DFT results

At the RPBE level, monoclinic WAl4 [Cm, #8] shows an E_form of -0.1 eV/atom.